Calculated properties

compound, symmetry, system, theory, calculated band-gap energy [eV]
YPd2SiP, I4mm, -, HSE06, 0.00
GdGa2, P6/mmm, -, r²SCAN, 0.00
TaRhCuNi3, R3m, -, HSE06, 0.00
Zr2Cu2SnSiP2, P-4m2, -, HISS+SOC, 0.00
Mg4CoCu3, P4/mmm, -, HSE06, 0.00
SnPbO2, Pma2, 1 + 1 superlattice, evGW0@PBEsol, 2.08
CaCdGa3, I-4m2, -, HSE06, 0.00
Te2Se, -, "isolated sheet, two layers, turned 180°, Te over Te", HSE06+D3, 0.65